the reaction Ir(acac)3* → Ir(CH3C(O)CC(CH3)O)(acac)2* + H* on Ir(211) precovered with 1.1 acac per nm², 1.82 nm² cell, acac: acetylacetonate by rev-vdW-DF2 (remark: this method missed its lab check on clean surfaces' barriers; any barrier to entering the layer is left out) -> apparent activation energy relative to the gas-phase reactant -1.68 eV
reaction Ru(dmbd)(CO)3* → Ru(dmbd)(CO)2* + CO* on Ru(0001) precovered with 3.8 CO per nm², 1.59 nm² cell, dmbd: 2,3-dimethylbutadiene by RPBE//rev-vdW-DF2 (remark: the top lies below the separated reactants or products) -> apparent activation energy relative to the gas-phase reactant -0.42 eV
the reaction H2O* → OH* + H* on Mo(321) precovered with 7.2 Br per nm², 1.11 nm² cell by rev-vdW-DF2 (remark: this method missed its lab check on clean surfaces' barriers; any barrier to entering the layer is left out) -> apparent activation energy relative to the gas-phase reactant -0.17 eV